| compound | symmetry | case | theory | work function [eV] |
|---|---|---|---|---|
| WRh3 | Pmmn | (001) surface, 14.2 Å film | r2SCAN+D3(BJ)+SOC | 4.94 |
| AuNiSb (110) | F4̄3m, No. 216 | 4.2 Å film | DFT-LDA | 4.98 |